Compound, Space group, System, Method, Remark, Lu 4d core-level binding energy shift relative to substitutional Lu on the Hf site in charge state -1 [eV]
monoclinic hafnium dioxide, #14, "nearest-neighbor Lu_Hf–Cuᵢ pair, charge +2, atom: Lu with 7 O at 2.14 to 2.31 Å, part of the defect", HSE06 ΔSCF on r²SCAN geometries, "such values missed their lab check, which had only other elements", 0.90